compound & symmetry & system & functional & remark & result \\
\hline
Bi7AsS4 & P3m1 & - & WC & - & density of states within about 0.4 eV of the Fermi energy 0.345 states/eV per atom \\
MoNbCSi & Pmm2 & - & DFT (r2SCAN) & - & density of states within about 0.4 eV of the Fermi energy 0.589 states/eV per atom; energy per atom referenced to the P3m1-ordered phase with 14% unlike pairs 7.690 meV atom⁻¹ \\
In3B5N8 & Imm2 & - & PBE+D3(BJ) & - & density of states within about 0.4 eV of the Fermi energy 0.155 states/eV per atom \\
W3Nb3C5 & Cm & uniaxial strain ε = +2.4% along [100] & TPSS & - & density of states within about 0.4 eV of the Fermi energy 0.410 states/eV per atom \\
Mn3InC & Pm-3m & no spin & DFT (PBEsol) & - & density of states within about 0.4 eV of the Fermi energy 1.653 states/eV per atom; energy referenced to the solution from a ferromagnetic initial guess 175.6 meV per Mn atom \\
Pb3Eu & P4/mmm & - & DFT (r2SCAN) & doubtful & density of states within about 0.4 eV of the Fermi energy 0.713 states/eV per atom \\
MoNbTi2O8 & C2/m & -3% biaxial strain in the (010) plane & DFT (r2SCAN) & - & density of states within about 0.4 eV of the Fermi energy 0.225 states/eV per atom; spin polarization ratio near the Fermi energy 58.92 %; highest spin moment of any atom 2.114 μB \\
Pt3NbSe8 & P2/m & - & PBE+D3(BJ) & - & density of states within about 0.4 eV of the Fermi energy 0.400 states/eV per atom \\
Co12NbTi3 & Cmmm & P = 10 GPa & WC & - & density of states within about 0.4 eV of the Fermi energy 1.130 states/eV per atom \\
ReMoW2S8 & P3m1 & P = 2 GPa & DFT (PBE) & - & density of states within about 0.4 eV of the Fermi energy 0.244 states/eV per atom \\
NbWMo2S8 & P3m1 & - & DFT (LDA) & doubtful & density of states within about 0.4 eV of the Fermi energy 0.188 states/eV per atom \\
Al2Co & I4/mmm & - & AM05 & - & density of states within about 0.4 eV of the Fermi energy 0.554 states/eV per atom \\
TiNb2TaO8 & Pm & +1.2% biaxial strain in the (010) plane & DFT (PBE) & doubtful & density of states within about 0.4 eV of the Fermi energy 0.474 states/eV per atom; spin polarization ratio near the Fermi energy 6.52 %; highest spin moment of any atom 0.136 μB; strain energy per atom 2.939 meV atom⁻¹ \\
Ta2Mo2Co11Ni & Amm2 & -2.25% biaxial strain in the (001) plane & DFT (PBEsol) & - & density of states within about 0.4 eV of the Fermi energy 0.885 states/eV per atom; spin polarization ratio near the Fermi energy -4.79 %; highest spin moment of any atom 0.226 μB; average in-plane normal stress (+ tensile, − compressive) -12.52 GPa \\
Si7C & C2/m & +2.25% biaxial strain parallel to (001), zero out-of-plane strain & DFT (r2SCAN) & - & density of states within about 0.4 eV of the Fermi energy 0.060 states/eV per atom; strain energy per atom 14.04 meV atom⁻¹; average in-plane normal stress (+ tensile, − compressive) 5.494 GPa \\
MoW2N3 & P3m1 & +2% biaxial strain parallel to (0001), zero out-of-plane strain & AM05 & - & density of states within about 0.4 eV of the Fermi energy 0.699 states/eV per atom; average in-plane normal stress (+ tensile, − compressive) 11.13 GPa \\